Computed values

formula  space group  system  theory  remark  result
a free-standing (100) film of 6 cation layers cut from antipolar orthorhombic (Pbca) HfO2  -  indexed on a 10.0 × 5.2 × 5.0 Å cell, with 2 H2O taken up on each face per 26 Å² cell  r2SCAN+rVV10  this method missed its lab check  surface energy σ (mean of both faces, relative to the crystal and free H2O at 0 K) -0.1 J m⁻²; [E(slab + n H2O) − E(bare slab) − n E(H2O)]/n -2.016 eV
Cu  Fm-3m  In on Cu's site  RPBE  the same calculation in PBEsol missed its lab check  principal value of the isotropic elastic dipole tensor, P (positive = expansive) 8.2 eV
the gas-phase dissociation CF3CF2CH3 → CH3CFCF3 + F  -  parent molecule: 1,1,1,2,2-pentafluoropropane  r2SCAN-D4//ωB97X-D3(BJ)  not checked against measurements  BDE(0 K) 4.91 eV
clean RuAl(110) surface  -  surface Ru atom (bonded to H, 6 Al and 4 Ru, and to C of the adsorbate; 0.1 Å above the adsorbate-free surface's top heavy atom) beside reacted SiMe3F (split into C2H6FSi (on Ru) and CH3 (on Ru)), 1.00 nm⁻² coverage  r2SCAN+rVV10  other products may be lower  r(Ru-H) 1.81 angstrom; distance from Ru to its nearest bonded Al neighbour 2.56 angstrom; distance from Ru to its farthest bonded Al neighbor 2.66 angstrom; shortest Ru-Ru bond distance 2.85 angstrom; length of the longest ruthenium–ruthenium bond 3.03 angstrom; bond length between surface Ru and adsorbate C 2.29 angstrom
amorphous Si3N4 film surface with NH2 and NH site densities of 4.3 and 4.3 nm⁻², respectively  -  reaction N-H* + Ru(EtCp)2 → N-Ru(EtCp)* + EtCpH (Ru(EtCp)2 = bis(ethylcyclopentadienyl)ruthenium) at a full inhibitor layer of butanoic acid (bound by nPrCOOH + NH2* → C4H7O2* + NH3; 4.3 per nm²), 1.16 nm² supercell  HSE06-D3(BJ)//r2SCAN+rVV10  not checked against measurements; from a constrained structure, not a true saddle; its edge-sharing tetrahedra may be unusually reactive; one patch of a glass that a learned potential made; the slab has a lower form  TS energy relative to separated reactants 5.74 eV; activation barrier from the adsorbed state 6.56 eV; change in transition-state energy due to the inhibitor (inhibited − uninhibited, most favorable site on each) 4.07 eV
Ru interstitial in a-HfAl2O5  -  charge state q = -1, electron chemical potential at midgap, average over the cells' most stable sites  r2SCAN  not checked against measurements; a learned potential made the glass; the glass settled further in some cells  solution energy relative to bulk Ru 4.56 eV; E_sol vs. isolated Ru atom -1.72 eV
bare Mo(110)  -  reaction Mo(PhEt)2 → Mo(PhEt)* + PhEt* (Mo(PhEt)2 = bis(ethylbenzene)molybdenum), 1.12 nm² cell  RPBE//r2SCAN+rVV10  not checked against measurements; a structure isn't fully relaxed  energy change of reaction from isolated reactants to adsorbed products -1.52 eV
elementary step CH3CH2CH2CH3* + * → CH3CH2CH2CH2* + H* on Ru(10-15)  -  -  RPBE//rev-vdW-DF2  the reactant is unbound in this method, so this means little  activation barrier relative to the adsorbed reactant 0.72 eV
free pair of neutral krypton and palladium atoms  -  lowest state identified, negative values mean the palladium end is negative  scalar-relativistic r2SCAN  -  dipole moment at R = 0.3 Å -2.54 D; dipole moment at R = 0.35 Å 4.48 D; dipole moment at R = 0.4 Å -1.37 D; dipole moment at R = 0.45 Å 0.66 D; dipole moment at R = 0.5 Å 0.58 D; dipole moment at R = 0.6 Å 0.49 D
amorphous Ta2O5 with 4.7 OH/nm²  -  HfCl4 adsorbed on a full inhibitor layer of acetic acid (bound by AcOH + OH* → C2H3O2* + H2O; 3.9 per nm²), 1.27 nm² supercell  ωB97M-V//r2SCAN+rVV10  not checked against measurements; one patch of a glass that a learned potential made; the slab has a lower form  energy change on adsorption of the intact molecule (negative if bound) -1.89 eV
free pair of neutral bromine and yttrium atoms  -  unrestricted formalism, lowest electronic state obtained  scalar-relativistic r2SCAN  -  ⟨S²⟩ at 0.3 Å 2.00; ⟨S²⟩ at 0.35 Å 2.00; ⟨S²⟩ at 0.4 Å 2.00; ⟨S²⟩ at 0.45 Å 2.00; ⟨S²⟩ at 0.5 Å 0.00; ⟨S²⟩ at 0.6 Å 0.00
underdense amorphous InGaZnO4 of density 5.53 g/cm³  -  In atom (bonded to 5 O; 3.84 Å from the defect) at an O vacancy (charge +2; the missing O was bonded to 3 In; nearest metals In at 2.3 Å, In at 2.4 Å, In at 3.0 Å, Ga at 3.5 Å and In at 3.6 Å)  r2SCAN  such values missed their lab check, which had only other elements; a learned potential made the glass; includes a lasting rearrangement of the glass  quadrupole coupling constant C_Q of ¹¹⁵In 175 MHz; η_Q 0.81
an Al dangling bond (backed by three N) near the interface of Si3N4 on the polar faces of Al0.25Ga0.75N  -  0.7 Å into the Al0.25Ga0.75N from interface 1, the metal face, (0001), of Al0.25Ga0.75N against Si3N4, total charge 0, reaction: Al• + H2 → Al-H + H  RPBE  one path at one site in one model; the H2 is bound to the site; the released atom ends up bonded, not free; not checked against measurements  E_IS relative to neutral DB + H2(g) 0.92 eV; energy of the transition state with respect to the neutral dangling bond plus free H2 1.50 eV; energy of the final state with respect to the neutral dangling bond plus free H2 0.23 eV; ΔE of reaction, isolated reactants to isolated products 1.24 eV
Mg at the Σ3 (111)[1-10] symmetric tilt grain boundary in fcc Al  -  one solute atom per 0.83 nm²  r2SCAN  not checked against measurements  free-surface segregation energy, ΔE_seg^FS, relative to substitutional solute in bulk Al, for the lowest-energy site on either fracture surface (negative = segregation favored) -0.30 eV
indium-doped P6₃mc ZnO with 1.39% substitution on the zinc sublattice (5.9×10²⁰ dopant atoms/cm³)  -  neutral dopants in a periodic supercell, undoped r2SCAN lattice parameters, without SOC  TASK on r2SCAN geometries  not checked against measurements  free-electron count per dopant 1
CH2CHC(O)CHCCC adsorbate on Ir(211)  -  -  rev-vdW-DF2  -  net adsorbate charge (Bader partitioning of the electron density) -0.95 e; Δφ on adsorption at 1.09 nm² per adsorbate -0.57 eV; highest adsorbate normal-mode frequency (harmonic approximation) 3126 cm⁻¹
an extra Mg atom in hydrogenated amorphous silicon, with 10% H  -  charge 0, mean over cells  r2SCAN  a learned potential made the glass  net magnetic moment (spin) before the hop 0 μB; nearest-neighbour distance of Mg in the initial state of migration 2.60 angstrom; strain energy of the amorphous host at the initial state of the hop 1.22 eV
single Mg atom on freestanding monolayer 1H-TaS2 with an O_S substitutional defect in the upper face  -  saddle-point geometry for through-sheet diffusion  rev-vdW-DF2  -  minimum Mg–Ta distance 3.21 angstrom; sheet distortion energy (E_dist) 5.11 eV
gaseous Zr(MeCp)2Me(OMe)  -  name: methoxo(methyl)bis(methylcyclopentadienyl)zirconium  ωB97M-V//ωB97X-D3(BJ)  not checked against measurements  vertical ionization energy 7.93 eV; ionization energy (adiabatic) 7.40 eV
ZnO in its bulk form  P63mc  etch reaction ZnO(s) + 2 HCl(g) + NMe3(g) → ZnCl2(NMe3)(g) + H2O(g)  r2SCAN+rVV10  -  ΔE_rxn per atom removed (overall reaction) -1.04 eV
epitaxial Ti strained to the in-plane lattice of Fe(100)  -  -  r2SCAN+rVV10  this method missed its lab check on wetting  differential formation energy per atom of monolayer 1, unstrained bulk metal reference (wetting if negative) -0.39 eV; energy cost per atom of growing monolayer 2 from strain-free bulk metal 0.02 eV; energy cost per atom of growing monolayer 3 from strain-free bulk metal 0.08 eV; energy per unit area to cover the bare substrate with one monolayer taken from the bulk metal -0.76 J m⁻²; E_b per atom at 1 ML vs. free atoms (positive = bound) 5.26 eV; energy cost per atom of placing the first monolayer in the second layer, with the substrate's top layer above it 0.27 eV
an extra Si atom in amorphous WN  -  relaxed from the largest voids, mean over sites  PBEsol on r2SCAN geometries  not checked against measurements; a learned potential made the glass  solution energy relative to bulk Si -0.41 eV
Si(nPr)(OMe)3 adsorbed on amorphous Si2N2O with 1.7 NH2, 3.4 OH and 3.4 NH per nm²  -  coverage 0.85 per nm², intact  rev-vdW-DF2//r2SCAN+rVV10  not checked against measurements; one small patch, and a learned potential made the glass; the surface is metastable, as it has a lower form  ΔE_ads (negative means binding) -0.83 eV
loss of neutral SiH3 on electron ionization of gaseous SiH3(NSi2H6) to leave a rearranged NSi2H6⁺ cation and 2 free electrons  -  -  B2GP-PLYP-D3(BJ)//ωB97X-D3(BJ)  not checked against measurements  thermodynamic threshold (T = 0 K) 10.39 eV